| formula | case | functional | remark | initial-state chemical shift of the Ga 1s binding energy from its mean in the defect-free film [eV] | ΔE<sub>B</sub>(Ga 1s, initial state) with respect to the same site in the defect-free cell [eV] |
|---|---|---|---|---|---|
| a-Ga<sub>2</sub>O<sub>3</sub> | Ga atom (bonded to 4 O; 3.26 Å from the defect) at an O vacancy holding two H (charge +2; as one H on metal and a hydroxyl; the missing O was bonded to 3 Ga; nearest metals Ga at 1.8 Å, Ga at 1.8 Å, Ga at 2.3 Å, Ga at 2.9 Å and Ga at 3.3 Å) | r²SCAN | not checked against measurements; a learned potential made the glass; without the cell's charged background, about 0.2 eV higher per unit of positive charge; with the core hole its sign may differ | 0.42 | -0.02 |